Compound	Symmetry	Functional	Colour CIELAB (L*)	Colour CIELAB (a*)	Colour CIELAB (b*)	Colour CIELAB (C*)
CuGe2P3	Imm2	DFT-r2SCAN	72	1	-2	2
trigonal Hf<sub>3</sub>IrRh<sub>2</sub>	P-3m1, No. 164	DFT-r2SCAN	68	17	8	19
rhombohedral BiIn<sub>4</sub>Se<sub>8</sub>Sn	R3m, No. 160	r²SCAN+rVV10	61	-2	-8	8
Ba3LaTe4	Cmmm	r²SCAN+rVV10	48	0.00	-14	14
orthorhombic GeLuRu	Pnma, No. 62	DFT-r2SCAN	75	-1	2	3
orthorhombic AgSnSr	Pnma, No. 62	DFT-r2SCAN	76	-7	-1	7
tetragonal CuGa<sub>4</sub>Rh<sub>3</sub>Sr<sub>2</sub>	P-4m2, No. 115	DFT-r2SCAN	80	4	2	4
hexagonal Ru<sub>3</sub>W	P-6m2, No. 187	DFT-r2SCAN	86	1	-4	4
Ti2Co	Cmcm	DFT-r2SCAN	79	2	1	2
tetragonal H<sub>10</sub>Ti<sub>4</sub>V	I4/m, No. 87	DFT-r2SCAN	78	1	5	5
rhombohedral BiIn<sub>12</sub>Sn<sub>6</sub>	R-3m, No. 166	DFT-r2SCAN	92	1	0.00	1
orthorhombic Al<sub>4</sub>AuPtSr<sub>2</sub>	Amm2, No. 38	DFT-r2SCAN	74	4	3	5
Pd3Al	I4/mcm	DFT-r2SCAN	82	-3	1	4
tetragonal CuMg<sub>2</sub>Pt	P4/mmm, No. 123	DFT-r2SCAN	88	0.00	2	2
tetragonal GaP<sub>2</sub>Pd<sub>7</sub>Te<sub>2</sub>	I4/mmm, No. 139	DFT-r2SCAN	87	-2	4	5
trigonal Ca<sub>3</sub>P<sub>2</sub>Pd<sub>4</sub>Sn<sub>2</sub>	P-3m1, No. 164	DFT-r2SCAN	75	-3	-4	5
Ti2NiAl3	P63/mmc	DFT-r2SCAN	78	0.00	5	5
tetragonal Al<sub>2</sub>Ir<sub>2</sub>Sc	P4/mbm, No. 127	DFT-r2SCAN	76	0.00	3	3
orthorhombic AlB<sub>4</sub>Mg	Immm, No. 71	DFT-r2SCAN	75	-8	21	22
tetragonal In<sub>7</sub>Ir<sub>5</sub>	I4mm, No. 107	DFT-r2SCAN	77	1	5	5
La4IrS3	I4/mmm	r²SCAN+rVV10	60	14	-5	15
rhombohedral As<sub>2</sub>GaRb<sub>5</sub>	R-3m, No. 166	r²SCAN+rVV10	37	3	-28	28
tetragonal CuNb<sub>2</sub>Ni	P4/mmm, No. 123	DFT-r2SCAN	78	6	4	7
orthorhombic HfIr<sub>3</sub>Sc<sub>2</sub>	Cmmm, No. 65	DFT-r2SCAN	74	8	7	11
La3Cu2Ag2	C2/m	DFT-r2SCAN	79	5	11	12
tetragonal GaGe<sub>4</sub>Ru<sub>5</sub>	P4/mmm, No. 123	DFT-r2SCAN	73	-1	-7	7
orthorhombic Mo<sub>5</sub>PtTa<sub>6</sub>	Immm, No. 71	DFT-r2SCAN	82	0.00	5	5
BaCaSn2	Cmcm	DFT-r2SCAN	75	-2	-1	2
TaWRh6	P4/mmm	DFT-r2SCAN	84	-1	-1	2
BiPdPtO6	P-31c	DFT-r2SCAN	59	0.00	4	4
PbPdO2	Imma	DFT-r2SCAN	65	-1	-2	2
trigonal CaGa<sub>2</sub>MgPd<sub>2</sub>	P-3m1, No. 164	DFT-r2SCAN	90	-8	26	27